Task: estimate the ωB97M-V/SMD//B3LYP-D4 result for the aqueous oxidation of the Si-H bond of Si-H at a corner of a ten-atom cage cut from silicon and capped with H, as on a (111) face (a cluster model of silicon) by peracetic acid (one-step oxidation, [etchant] = 1 M, 3 extra explicit H2O) (remark: this method missed its lab check; probably too high, as this functional overestimates saddles with a long O-O bond).
Answer: electronic energy of the transition state relative to the separated reactants (Si-O forms, H-O forms, Si-H breaks, O-O breaks and 4 H transfers) 93.9 kJ/mol